Computed values

PBEsol+DMFT at 600 K gives CuCdPd2O4 (P4_2/mmc) (double counting: following, kelvin: 600) a share of the density of states projected onto magnetic ions at the poorer gap edge in dynamical mean-field theory (0 if there is no gap or a wide band sets it) of 4 %. DFT-HSE06 gives fergusonite lutetium niobate a theoretical direct band gap of 5.32 eV.